Compound & System & Theory & Remark & Energy relative to the polar orthorhombic Pca2_1 film [meV per formula unit] \\
\hline
(La, Nb):HfO2, antipolar orthorhombic Pbca, La/(all cations) = 6.25%, Nb/(all cations) = 6.25% & clamped to the polar phase's (001) plane at 0% biaxial strain, in its own lowest orientation, one quasi-random Hf28La2Nb2O64 cell & LDA & not checked against measurements & -15.3 \\